Simulation summary

A Cl atom (bonded to 3 Rh of the surface) of reacted WCl6 (split into Cl5W (on Rh) and Cl (on Rh)) on bare Rh(111) (coverage 1.01 per nm²) was studied in r²SCAN+rVV10 (remark: other products may be lower), where its shortest adsorbate–surface Cl–Rh distance equals 2.42 Å, its maximum Cl–Rh bond distance to the substrate equals 2.45 Å and its Δz above the uppermost heavy atom of the adsorbate-free surface equals 1.9 Å.